Computed values

Compound, Space group, System, Theory, Remark, Result
non-crystalline Ga-Zn oxide of metal composition Ga:Zn = 5:1, -, "O atom (bonded to 2 Ga and 1 Zn; 2.92 Å from the defect) at interstitial H (charge +1; as a hydroxyl; nearest metals Ga at 2.4 Å, Ga at 2.4 Å, Ga at 2.5 Å, Ga at 2.9 Å and Zn at 3.1 Å)", HSE06 on r2SCAN geometries, such values missed their lab check; a learned potential made the glass, C_Q (e²qQ/h) of ¹⁷O 5.70 MHz
bare monoclinic HfO2(001), -, "F atom (bonded to Xe, and to Hf of the surface) of intact adsorbed XeF2, coverage 0.95 per nm²", r2SCAN on r2SCAN+rVV10 geometries, "the surface is metastable, as it has a lower form; at best metastable, as a reacted form is lower", Q_Bader of F (ground state) -0.66 e
glassy SnO2, -, "reaction Sn-O + HCl → Sn-Cl + H-O of one molecule with one Sn-O bond, state: before adding the molecule, site: one bond picked for low E_TS, r = 1.92 Å, attacked Sn coordination: 6 O, leaving O coordination: 2 Sn at 140° to the bond", r2SCAN+rVV10, a learned potential made the glass, Bader charge on the attacked Sn atom 2.54 e; AIM charge on the departing oxygen atom -1.24 e
amorphous Ga2O3, -, "Ga atom (bonded to 5 O; to 4 O without the defect; 2.39 Å from the defect) at interstitial H (charge -1; as a hydroxyl; nearest metals Ga at 2.4 Å, Ga at 2.5 Å, Ga at 2.8 Å, Ga at 3.0 Å and Ga at 3.0 Å)", HSE06 on r2SCAN geometries, such values missed their lab check; a learned potential made the glass; metals trap two of the electrons; includes a lasting rearrangement of the glass, C_Q (e²qQ/h) of ⁷¹Ga 18.1 MHz
rutile GeO2, P42/mnm, "As on Ge's site next to N on O's site, charge +1, spin 1/2, about Cs symmetry, nucleus: As with 5 O at 1.81 to 1.86 Å and 1 N at 1.88 Å, part of the defect, 1.88 Å from the atom with the most spin", DD-PBE0 on HSE06 geometries, -, quadrupole coupling constant e²qQ/h of ⁷⁵As -65.1 MHz; N↑ − N↓ in the atom's Voronoi cell -0.008 electrons
bare C54-TiSi2(001), -, "surface Ti atom (bonded to 8 Si, and to Cl of the adsorbate; 0.1 Å above the adsorbate-free surface's top heavy atom; one of 3 alike) beside reacted InCl3 (split into In (on Si) and 3 × Cl (on Ti)), coverage 0.64 per nm²", r2SCAN ΔSCF on r2SCAN+rVV10 geometries, "its lab check passed, but had no case like this; the thin slab distorts; the surface is metastable, as it has a lower form; other products may be lower", Ti 2p3/2 chemical shift referenced to the substrate's own Ti 2p3/2 line 0.88 eV; initial-state contribution to the Ti 2p3/2 core-level shift relative to the substrate peak 1.18 eV; final-state (screening) contribution to the Ti 2p3/2 binding energy shift from the substrate line -0.30 eV
"silicon (100) (clean p(2×2) buckled-dimer starting surface, added fluorine coverage 13.5 nm⁻²)", -, "one impact of a neutral 35 eV Ar atom, at normal incidence onto a 0 K slab, aimed 0.1 Å from the highest Si, flight line 1.30 Å from F (height 0.8 Å above the top) and 1.50 Å from F (height 0.6 Å above the top)", r²SCAN, "not checked against measurements; one trajectory, not a mean", "energy of the relaxed post-impact slab and all outgoing species at rest, relative to the initial slab plus the isolated projectile 2.55 eV"
vanadium(III) nitride (VN), P-6m2, "Nb diffusion by exchange with a vacancy, V-site substitutional–vacancy pair, vacancy also on the V site", PBEsol on r2SCAN geometries, the same calculation in r2SCAN missed its lab check, Q at fixed vacancy concentration 2.41 eV
P42/mnm SnO2 with [Se_Sn] = 1.1×10²¹ cm⁻³ (4.17% of Sn sites), -, "periodic dopants in the neutral charge state, lattice vectors of the r2SCAN-relaxed undoped host, spin-orbit effects omitted", LAK on r2SCAN geometries, not checked against measurements, "ratio of doped to pristine conduction band velocity where E_F would lie with one electron per dopant, corrected for the array's zone folding 0.91; spectral weight retained by the unfolded CB at the energy that one electron per dopant would fill it to 86 %; relative Se weight in conduction-band states at the one-electron-per-dopant filling level 2.7 %; conduction-band character from the original atom on the dopant site before substitution, at the one-electron-per-dopant Fermi level 2.3 %"
"hydroxylated monoclinic ZrO2(-111) at 2.3 terminal OH nm⁻², 2.3 bridging OH nm⁻² and 2.3 H2O nm⁻²", -, "etch step *Zr + *OH + HF(g) + NH3(g) → *Zr-F + H2O(g) + NH3(g) (HF turning OH into H2O, with NH3 as the proton's relay), in-plane cell area of 1.33 nm²", HSE06-D3(BJ)//r2SCAN+rVV10, the saddle covers only a later part of the step, calculated thin-slab band gap including surface states at the transition state 5.56 eV
amorphous oxide with a metal composition of In:Ga:Zn = 1:2:1, -, "In atom (bonded to 5 O; 3.38 Å from the defect) at interstitial H (charge -1; as a hydroxyl; nearest metals Ga at 2.4 Å, Ga at 2.4 Å, In at 2.8 Å, Ga at 2.9 Å and Ga at 3.0 Å)", HSE06 on r2SCAN geometries, "such values missed their lab check, which had only other elements; a learned potential made the glass; it may ionize in a larger cell; metals trap two of the electrons, and in HSE06 such forms are almost never as stable as charge +1; includes a lasting rearrangement of the glass", ¹¹⁵In C_Q -313 MHz
dissociation of adsorbed CH3CH(CH3)OH into adsorbed CH3CH(CH2)OH and H on Ru(0001) with 1.3 preadsorbed ethylbenzene molecules per nm², -, "1.59 nm² cell, PhEt: ethylbenzene", r2SCAN+rVV10//rev-vdW-DF2, the same calculation in rev-vdW-DF2 missed its lab check on clean surfaces' barriers; any barrier to entering the layer is left out, E_TS − E(gas-phase reactant) -0.24 eV
gaseous Ga(SiH3)2, -, name: bis(silyl)gallium, binary-encounter-Bethe (BEB) theory on Hartree-Fock orbitals with an ωB97M-V threshold, this method missed its lab check, maximum total electron ionization cross section σ_max 12.6 Å²
interstitial O near the interface of amorphous Al2O3 on amorphous InGaZnO4, -, "5.0 Å into the amorphous Al2O3 from interface 2, bonded to 1 O at charge +2, bonded to 3 Al at charge -2", HSE, one site in one model; its depth differs with its charge; this method missed its lab check, defect level (0/-2) above E_V of a-InGaZnO4 2.13 eV; CTL (0/-2) depth below the a-InGaZnO4 CBM 0.49 eV; defect level (0/-2) above E_V of a-Al2O3 1.83 eV; CTL (0/-2) depth below the a-Al2O3 CBM 3.61 eV
amorphous In-Zn oxide (In:Zn = 1:3), -, "Zn atom (bonded to 4 O at 1.90 to 2.03 Å) (the higher in coupling of 2 such), defect-free, quenched sample 7", r²SCAN, "such values missed their lab check; a learned potential made the glass; the sign means little, as η is near 1", zinc-67 quadrupolar coupling C_Q 16.7 MHz; quadrupolar asymmetry parameter η_Q 0.94
surface reaction Si3H8* + Br* → SiH3SiH2SiH2* + HBr* on ScSi(010) (setting c < a < b) with a mixed Sc/Si surface termination, -, -, optB88-vdW//rev-vdW-DF2, not checked against measurements; an adsorbate has partly split, reaction energy with each species adsorbed separately 2.36 eV
hydrolysis of the In–N bond in the InN cluster model InF2(H2O)-NHIn(OH)2(H2O) by H2O in aqueous solution, -, "microsolvated by 3 additional waters, hydrolysis in pure water", r2SCAN-D4/SMD//B3LYP-D4, "this method missed its lab check; the metal has fewer neighbors than in many solids, so may react far more easily than its film; the metal may hold too few waters; ωB97M-V's barriers on metals are below measured ones; forms with a further bridge, which can be much lower, were left out", "Gibbs energy of activation at 25 °C taken as the largest increase from the reactants or any preceding minimum 62.9 kJ mol⁻¹; log₁₀(k_TST/s⁻¹) per bond (pure H₂O, 25 °C) 1.8"
self-supporting (101)-cut sheet of tetragonal anatase (I41/amd) TiO2 made up of 6 layers of cations, -, "Al-doped on Ti sites in a 2×1 cell, 2 Al and 1 O vacancy per 39 Å² cell, bare, dopants in the outermost cation layer", one-shot HSE06 on r2SCAN+rVV10 orbitals and geometries, not checked against measurements; one-shot gaps come out too wide in this compound; the k-mesh can miss a band edge, EA (surface nearest the dopants) 3.76 eV; depth of the conduction band minimum below the vacuum level of the far face 4.27 eV; calculated band-gap energy (counting any surface states) 4.14 eV
the reaction Hf(MeCp)2* → Hf(cyclo[C(CH2)CHCHCHCH])(MeCp)* + H* on Si-terminated HfSi(210) (axes b < c < a), -, -, optB88-vdW//rev-vdW-DF2, "the same calculation in rev-vdW-DF2 missed its lab check; the barrier may be too low, as DFT didn't follow the whole path", E_a from the adsorbed reactant 0.91 eV
(11-20) 180° domain boundary of R3c LiNbO3, -, "ferroelectric Y wall, ε_11 = ε_22 = -2% (3 ∥ polar axis)", HSE06 on r2SCAN+rVV10 geometries, "not checked against measurements; may be too high, as this method prefers another route", domain-wall sideways-motion barrier per unit area (entire wall advancing one step) 43.2 mJ/m²
aqueous acid attack by H3O⁺ on cluster-modeled SiO2 (Si(OSiH3)F2-OSiH3) with hydrolytic Si-O bond rupture, -, "without additional explicit water molecules, etchant 1 mol L⁻¹, associative route", ωB97M-V/SMD//B3LYP-D4, "this method missed its lab check; a structure keeps a stray imaginary mode; with so few waters the separated reactants lie too high, so the etchant seems too reactive", Gibbs energy change ΔG for forming the prereaction complex from the separated reactants at 25 °C 31.9 kJ mol⁻¹
tungsten thermal ALD on W(110) with W((CH3)3CN)2(N(CH3)2)2 in the first half-cycle and O2 in the second, -, "doses: 10 Pa for 2 s then 100 Pa for 10 s, with 5 s purges", a mean-field microkinetic model on RPBE//rev-vdW-DF2 (worse than guessing on published processes), "this model missed its lab check; the growth of metal is probably false, as such processes give oxides; the model has no sink for the precursor's carbon, so any that stays limits growth; saturation is unsure, as dense layers rebuild the surface; no growth of W, with solid WO3 favoured; that may be false, as this functional puts deposition too far uphill", net number of W atoms deposited per unit area per cycle at 100 °C 0.00 atoms/nm²; net number of W atoms deposited per unit area per cycle at 200 °C 0.00 atoms/nm²
corundum (aluminium oxide), -, "F at the O position paired with La at the Al position, charge 0, spin 1/2, about C1 symmetry, nucleus: O with 4 Al at 1.86 to 2.07 Å, 2.03 Å from the atom with the most spin", PBEsol on HSE06 geometries, this charge is never the stable one, a_iso(¹⁷O) -105 MHz; uniaxial hyperfine constant b of the oxygen-17 nucleus (A∥ = a + 2b) -7.10 MHz; C_Q(¹⁷O) 2.56 MHz; N↑ − N↓ in the atom's Voronoi cell 0.071 electrons
layered hexagonal (held flat) GaN with In on 8.33% of the cation sites, -, "clamped to the wurtzite phase's (0001) plane at -2% biaxial strain, one quasi-random Ga44In4N48 cell", r2SCAN+rVV10, -, mean Bader net atomic charge on gallium 1.66 e; mean Bader net atomic charge on indium 1.65 e; mean Bader net atomic charge on nitrogen -1.66 e